Fe3Ni2Pt4 in C2/m by r2SCAN => Fe–Pt nearest-neighbor distance 2.55 Å, Fe–Ni nearest-neighbor distance 2.61 Å
Ag<sub>3</sub>Ca<sub>4</sub>Si in R-3m by r2SCAN (remark: metallic, and in good metals electrons carry most of the heat) => K/μ 1.76, speed of longitudinal sound waves 4.18 km/s, v<sub>t</sub> 2.38 km/s, Debye velocity 2.64 km/s, θ<sub>Debye</sub> 271 K, κ<sub>min</sub> 0.59 W/(m K)